Calculated properties

| formula | space group | case | functional | remark | result |
|---|---|---|---|---|---|
| hydroxylated α-cristobalite SiO2(101) (single silanols, 4.9 OH/nm²) | - | band of the O-H stretch of hydrogen-bonded OH bonded to Hf and Si (one mode per cell) at the reacting site after the step O-HfI3* + H → O-HfI2* + HI (earlier: HfI4 binds at O-H and loses I as HI), 1.6 nm² cell | DFT (PBEsol) | such values missed their lab check in r2SCAN+rVV10; the product may have lower forms | ν̃_harm 3261 cm-1 |
| adsorbate-free Rh(111) | - | band of the antisymmetric C-H stretch of CH3 bonded to Al (2 modes per cell) at the reacting site before the step Cl* + AlMe2* → AlMe2Cl (earlier: AlMe2Cl monomer dissociates at its bond to Cl), 1.0 nm² cell | DFT (PBEsol) | such values missed their lab check in r2SCAN+rVV10 | intensity-weighted mean harmonic frequency 3046 cm-1 |
| β-Si3N4(10-10) (NH2: 4.5 nm⁻², NH: 4.5 nm⁻²) | - | band of the rock of CH3 bonded to Si (mixed with the antisymmetric Si-C stretch of CH3 bonded to Si; motion of the slab's own bonds; the 3rd highest in wavenumber of 3 such; 2 modes per cell) at the reacting site after the step N-H* + SiMe3(NMe2) → N-SiMe3* + HNMe2, 1.3 nm² cell | HSE06-D3(BJ) | such values missed their lab check in r2SCAN+rVV10; the product may have lower forms; less sure, as it couples to atoms that were held | intensity-weighted mean harmonic frequency 669 cm-1 |
| hydroxyl-covered (0001) facet of hexagonal-phase La2O3 (10.0 OH/nm²) | - | band of the bend of OH bonded to three La (mixed with the antisymmetric La-O stretch of OH bonded to three La; the 5th highest in wavenumber of 6 such; 6 modes per cell), 1.2 nm² cell | rev-vdW-DF2 | such values missed their lab check in r2SCAN+rVV10; one of several forms of this termination | intensity-weighted mean harmonic frequency 511 cm-1 |
| zinc-blende InP | F-43m, No. 216 | Sn_In–C_P center, charge 0, C3v symmetry, local vibrational mode: the highest of 2, mainly a stretch of Sn-C | DFT (r2SCAN) | - | ν_harm 534 cm-1; harmonic vibrational frequency (64-site supercell, single k-point) 530 cm-1; harmonic vibrational wavenumber after ¹²C → ¹³C isotopic substitution of the defect's C 514 cm-1 |
| cubic Sc2O3 | Ia-3, No. 206 | N_O–N_O center, charge +2, C2 symmetry, local vibrational mode: the only one, mainly a stretch of N-N | HSE06 at r²SCAN's lattice | its lab check passed, but had no case like this | ν_harm 1537 cm-1 |
| hydroxylated (001) surface of monoclinic HfO2 with 7.6 bridging OH groups per nm² | - | band of the bend of OH bonded to two Hf (the 2nd highest in wavenumber of 4 such; one mode per cell) at the reacting site after the step O-H* + MoO2Cl2 → O-MoO2Cl* + HCl, 1.1 nm² cell | r²SCAN+rVV10 | such values missed their lab check in r2SCAN+rVV10; the product may have lower forms | ν̃_harm 1141 cm-1; harmonic wavenumber ν̃ of the deuterated analogue (D instead of H) 825 cm-1 |
| bixbyite In2O3 | - | N_O–N_O center, charge +2, C2 symmetry, local vibrational mode: the only one, mainly a stretch of N-N | HSE06 at r²SCAN's lattice | its lab check passed, but had no case like this | ν_harm 1444 cm-1 |
| Ru(0001), with a quarter layer of O in hcp hollows (2×2) | - | band of the C-H stretch of CH3 bonded to Al and Ru (the higher in wavenumber of 2 such; one mode per cell) at the reacting site after the step AlMe3 → AlMe2* + Me*, 1.0 nm² cell | DFT (PBEsol) | such values missed their lab check in r2SCAN+rVV10; the product may have lower forms | ν̃_harm 2927 cm-1 |
| zinc-blende AlAs | F-43m | vacancy of As next to interstitial H, charge +2, C3v symmetry, local vibrational mode: the highest of 3, mainly a stretch of Al-H | PBEsol at r²SCAN's lattice | - | harmonic vibrational frequency (64-site supercell, single k-point) 1412 cm-1 |
| adsorbate-free Ir(111) | - | band of the symmetric Mo-F stretch of F bonded to Mo (one mode per cell) at the reacting site after the step MoF6 → MoF5* + F*, 1.0 nm² cell | rev-vdW-DF2 | such values missed their lab check in r2SCAN+rVV10; the product may have lower forms | ν̃_harm 641 cm-1 |
| otherwise H-terminated Si(110) | - | band of the umbrella of CH3 bonded to Si (one mode per cell) at the reacting site after the step Ga(CH3)3(g) → Ga(CH3)2* + CH3* (at two bonded surface atoms (bare Si and bare Si)), 1.3 nm² cell | r²SCAN+rVV10 | the product may have lower forms | ν̃_harm 1244 cm-1; harmonic wavenumber ν̃ of the deuterated analogue (D instead of H) 970 cm-1 |
| CuAu-I ordered In0.5Ga0.5As | P-4m2, No. 115 | V_In–S_As center, In and Ga in alternate (001) planes (the real alloy is mostly random), charge -2, Cs symmetry, local vibrational mode: the only one | DFT (r2SCAN) | may lie within the host's longitudinal optical band | ν_harm 276 cm-1; harmonic vibrational frequency (64-site supercell, single k-point) 281 cm-1; harmonic vibrational wavenumber after ³²S → ³⁴S isotopic substitution at the S atom of the defect 271 cm-1 |
| bixbyite Y2O3(111) hydroxylated to 3.1 bridging OH groups per nm² | - | band of the bend of OH bonded to three Y (the higher in wavenumber of 2 such; one mode per cell) at the reacting site after the step O-H* + MoO2Cl2 → O-MoO2Cl* + HCl, 1.9 nm² cell | r²SCAN+rVV10 | such values missed their lab check in r2SCAN+rVV10; the product may have lower forms | ν̃_harm 613 cm-1; harmonic wavenumber ν̃ of the deuterated analogue (D instead of H) 449 cm-1 |
| alpha-GaN | - | V_N–P_N center, charge -1, Cs symmetry, local vibrational mode: the highest of 3, mainly a stretch of Ga-P, in a phonon gap | RPBE at r²SCAN's lattice | its lab check passed, but had no case like this | ν_harm 448 cm-1 |
| Si0.5Ge0.5(100)-(2×1), with one H on each dimer atom | - | band of the Ge-H stretch of GeH bonded to three Si (one mode per cell) at the reacting site after the step Si-H* + Hf(NEtMe)4 → Si-Hf(NEtMe)3* + HNEtMe, 1.2 nm² cell | r²SCAN+rVV10 | one random arrangement of the alloy; the product may have lower forms | ν̃_harm 2042 cm-1; ν_anh (Morse estimate) 1962 cm-1; harmonic wavenumber ν̃ of the deuterated analogue (D instead of H) 1454 cm-1 |
| wurtzite ZnO | P63mc | Ga on Zn's site next to Na on Zn's site, charge 0, C1 symmetry, local vibrational mode: the 2nd highest of 3 found about its light atoms, mostly of atoms other than the defect's Na | DFT (r2SCAN) | its lab check passed, but had no case like this; the defect has a further local mode, which wasn't calculated; may lie within the host's longitudinal optical band | ν_harm 598 cm-1 |
| amorphous InGaZnO4 with a surface OH density of 6.9 nm⁻² | - | band of the scissor of CH2 bonded to C and Zn (one mode per cell) at the reacting site before the step O-H* + O-ZnEt* → (O)2Zn* + C2H6 (earlier: ZnEt2 binds at O-H and loses Et as C2H6), 1.2 nm² cell | rev-vdW-DF2 | such values missed their lab check in r2SCAN+rVV10; one small patch, and a learned potential made the glass | ν̃_harm 1405 cm-1 |
| 4H-SiC | P6_3mc, No. 186 | C_i–Mg_Si center, 4H polytype, charge +1, Cs symmetry, local vibrational mode: the 3rd highest of 8, mostly of atoms other than the defect's C and Mg | RPBE at r²SCAN's lattice | may lie within the host's longitudinal optical band | ν_harm 971 cm-1 |
| adsorbate-free Co(0001) | - | band of the skeletal bend at C bonded to two C, Co and N (mixed with the Co-C stretch of C bonded to two C, Co and N; the highest in wavenumber of 3 such; one mode per cell) at the reacting site after the step aniline → NHPh* + H* (aniline dissociates at a bond to H), 0.8 nm² cell | r²SCAN+rVV10 | such values missed their lab check in r2SCAN+rVV10; the product may have lower forms | ν̃_harm 660 cm-1 |
| zircon (ZrSiO4) | - | H_i–Al_Si center, charge 0, C1 symmetry, local vibrational mode: the 3rd highest of 4, a bend or wag of H across its bond to O, in a phonon gap | PBEsol at r²SCAN's lattice | its lab check passed, but had no case like this | ν_harm 788 cm-1 |
| C | Fd-3m | interstitial C next to interstitial C, charge -1, C1 symmetry, local vibrational mode: the 2nd highest of 9 found about its light atoms | RPBE at r²SCAN's lattice | - | ν_harm 1816 cm-1 |
| bare Al(111) | - | band of the torsion of CH3 bonded to N (3 modes per cell) at the reacting site after the step Hf(NMe2)4 → Hf(NMe2)3* + NMe2*, 1.1 nm² cell | r²SCAN+rVV10 | such values missed their lab check in r2SCAN+rVV10; the product may have lower forms | intensity-weighted mean harmonic frequency 338 cm-1; harmonic wavenumber ν̃ of the deuterated analogue (D instead of H) 286 cm-1 |
| adsorbate-free Mo(110) | - | band of the symmetric Mo-O stretch of O bonded to C and two Mo (mixed with the Mo-C stretch of C bonded to Co, three Mo and O; one mode per cell) at the reacting site after the step CoCp(CO)2 → Co(C5H5)(CO)* + CO*, 1.1 nm² cell | DFT (PBEsol) | such values missed their lab check in r2SCAN+rVV10; the product may have lower forms | ν̃_harm 354 cm-1 |
| hydroxylated α-Al2O3(1-102), with 4.1 terminal OH and 4.1 bridging OH per nm² | - | band of the O-H stretch of OH bonded to Al (one mode per cell) at the reacting site after the step O-H* + HfCl4 → O-HfCl3* + HCl, 1.2 nm² cell | r²SCAN+rVV10 | such values missed their lab check in r2SCAN+rVV10; the product may have lower forms | ν̃_harm 3869 cm-1; ν_anh (Morse estimate) 3683 cm-1; harmonic wavenumber ν̃ of the deuterated analogue (D instead of H) 2818 cm-1 |
| AlN(10-10), with one NH2 on each top Al and one H on each top N | - | band of the Al-N stretch of NH2 bonded to Al and Hf (2 modes per cell) at the reacting site after the step N-H* + N-Hf(NH2)3* → (N)2Hf(NH2)2* + NH3 (earlier: HfCl4 binds at N-H and loses Cl as HCl, then NH3 replaces the grafted group's Cl with NH2, releasing HCl (three times)), 0.9 nm² cell | r²SCAN+rVV10 | the product may have lower forms | intensity-weighted mean harmonic frequency 630 cm-1 |
| hexagonal GeO2 | - | Si_Ge–Hf_Ge center, charge 0, C1 symmetry, local vibrational mode: the highest of 9 | RPBE at r²SCAN's lattice | its lab check passed, but had no case like this; may lie within the host's longitudinal optical band | ν_harm 999 cm-1 |
| 2H-WS2 | - | H_i–Nb_W center, 2H polytype, at the measured lattice, charge 0, C2v symmetry, local vibrational mode: the 2nd highest of 5 | DFT (PBEsol) | - | ν_harm 1582 cm-1 |
| clean (101) surface of anatase TiO2 | - | band of the antisymmetric Mo-O stretch of O bonded to Mo and Ti (one mode per cell) at the reacting site after the step MoO2Cl* → MoO2* + Cl* (earlier: MoO2Cl2 dissociates at its bond to Cl), 1.2 nm² cell | rev-vdW-DF2 | such values missed their lab check in r2SCAN+rVV10; the product may have lower forms | ν̃_harm 748 cm-1 |
| otherwise H-terminated Si0.75Ge0.25(001)-(2×1) | - | band of the Si-Si stretch of SiH3 bonded to Si (mixed with the motion of the slab's own bonds; 2 modes per cell) at the reacting site after the step Si2H6(g) → SiH3* + SiH3* (at the two atoms of one dimer (bare Si and bare Si)), 2.4 nm² cell | DFT (PBEsol) | the product may have lower forms | intensity-weighted mean harmonic frequency 451 cm-1 |